formula, symmetry, case, theory, remark, result
ordered MgSe₀.₈S₀.₂, Immm, "magnesium-site vacancy, site 2a at 0 0 0", r2SCAN with HSE06 band edges, further charges may be stable, unpaired-spin count for q = +2 0.00; unpaired-spin count for q = -1 1; unpaired-spin count for q = -2 0.00
GaLu₅S₉, P-1, sulfur-on-gallium antisite, r2SCAN with HSE06 band edges, further charges may be stable, unpaired-spin count for q = +3 0.00; unpaired-spin count for q = +1 0.00; unpaired-spin count for q = 0 1; unpaired-spin count for q = -1 0.00